DFT results

the reaction Ru(EtCp)2(g) + 28 N2O(g) → Ru(s) + 14 CO2(g) + 9 H2(g) + 28 N2(g)
functional: r²SCAN+rVV10//rev-vdW-DF2
remark: this method missed its lab check, putting depositions too far uphill
reaction energy without zero-point or thermal corrections: -64.43 eV
Gibbs free energy change at 200 °C for gaseous reactants and products each at 1 bar: -82.02 eV
Gibbs free energy change at 300 °C for gaseous reactants and products each at 1 bar: -85.09 eV
Gibbs free energy change at 400 °C for gaseous reactants and products each at 1 bar: -88.23 eV

the reaction Mo(CH2CHCHCH2)3(g) + 12 H2O2(g) → Mo(s) + 12 CO2(g) + 21 H2(g)
functional: RPBE//rev-vdW-DF2
remark: this method missed its lab check, putting depositions too far uphill
reaction energy without zero-point or thermal corrections: -33.56 eV
Gibbs free energy change at 200 °C for gaseous reactants and products each at 1 bar: -48.80 eV
Gibbs free energy change at 300 °C for gaseous reactants and products each at 1 bar: -51.16 eV
Gibbs free energy change at 400 °C for gaseous reactants and products each at 1 bar: -53.55 eV

reaction Ir(acac)3(g) + 45/4 O2(g) → Ir(s) + 9 CO2(g) + 6 CO(g) + 6 H2(g) + 9/2 H2O(g), acac: acetylacetonate
functional: RPBE//rev-vdW-DF2
remark: this method missed its lab check, putting depositions too far uphill
reaction energy without zero-point or thermal corrections: -38.85 eV
Gibbs free energy change at 200 °C for gaseous reactants and products each at 1 bar: -49.03 eV
Gibbs free energy change at 300 °C for gaseous reactants and products each at 1 bar: -50.85 eV
Gibbs free energy change at 400 °C for gaseous reactants and products each at 1 bar: -52.69 eV

reaction Rh(CH2CHCH2)(CO)2(g) + 17/4 O2(g) → Rh(s) + 3 CO2(g) + 2 CO(g) + 5/2 H2O(g)
functional: RPBE//rev-vdW-DF2
remark: this method missed its lab check, putting depositions too far uphill
reaction energy without zero-point or thermal corrections: -16.29 eV
Gibbs free energy change at 200 °C for gaseous reactants and products each at 1 bar: -17.55 eV
Gibbs free energy change at 300 °C for gaseous reactants and products each at 1 bar: -17.81 eV
Gibbs free energy change at 400 °C for gaseous reactants and products each at 1 bar: -18.08 eV